With r²SCAN, we obtain for Sr2ZnGeS5 (P21/c) a density of 3.69 g/cm³, an energy above competing phases of 22 meV/atom and a cohesive energy of 4.10 eV/atom.

Calculations on K2MnTe2 (Ibam) with r2SCAN+rVV10 yield a density of 3.64 g/cm³, an energy above competing phases of -37 meV/atom and a cohesive energy of 3.14 eV/atom.

Calculations on Zr2Nb3Fe7 (P-3m1) with r²SCAN yield a density of 7.94 g/cm³, a cohesive energy of 5.31 eV/atom and a states at Fermi level of 0.654 per eV per atom.

Calculations on Zn3MoO5 (P1) with r²SCAN yield a density of 5.66 g/cm³, an energy above competing phases of 72 meV/atom and a cohesive energy of 4.43 eV/atom.